Computed values

r2SCAN+rVV10 predicts that Cs single atom on free-standing 1H-phase MoS₂ monolayer with one Re dopant occupying one Mo site (adsorption site, 81-atom periodic sheet) (remark: the spin state depends on the k-mesh) has an ε_HOMO relative to E_vac on the atom's side of -3.22 eV and a LUMO level, with the atom-side vacuum level as zero of -3.05 eV.